DFT results

| compound | case | method | remark | result |
|---|---|---|---|---|
| removal of one fluorine atom from an isolated SnF3Br molecule to leave SnF2Br | - | r2SCAN-D4//ωB97X-D3(BJ) | not checked against measurements | bond dissociation energy (BDE) at 0 K 4.48 eV |
| hydroxylated (0001) surface of α-Al2O3 with a bridging OH density of 15.3 nm⁻² | Cl atom (in AlCl; bonded to Al) of the adsorbed product of the step O-H* + O-AlMeCl* → (O)2AlCl* + CH4 (earlier: AlMe2Cl monomer binds at O-H and loses Me as CH4), coverage 0.73 per nm² | HSE06 ΔSCF on r2SCAN+rVV10 geometries | its lab check passed, but had no case like this; the product may have lower forms | EB(Cl 2p3/2) (adsorbate-free surface E_vac = 0, calibrated to one experimental line) 203.20 eV |